First-principles data

| crystal | theory | remark | intrinsic activation energy of the surface step, from the adsorbed reactant [eV] |
|---|---|---|---|
| surface reaction MoO(OH)I$_2$_ads → MoOI$_2$_ads + OH_ads over Mo(321) | RPBE//rev-vdW-DF2 | a bond is so stretched that an adsorbate may be little more than its pieces; the barrier may be far too high, as the path may not begin at the reactant's lowest pose | 0.28 |
| surface reaction CNCNC_ads → CNC_ads + CN_ads over Ni(111) | optB88-vdW//rev-vdW-DF2 | the same calculation in rev-vdW-DF2 missed its lab check | 0.66 |